Calculated properties

## potassium chloropalladite (space group No. 123), +3.6% isotropic strain within the (100) plane
r2SCAN results
average electron effective mass: 1.14 m₀

## SiGeAs₂O (space group No. 4)
PBEsol results
average electron effective mass: 0.31 m₀